Calculated properties

At the r²SCAN level, monoclinic W2CdMgO8 (#3) (uniaxial strain ∥ [001]: +3.6%, transverse dimensions constant) shows a computed minimum direct band gap of 3.489 eV.
At the HSE06@PBE level, tetragonal GaIn5P6 (#115) shows a computed minimum direct band gap of 1.455 eV.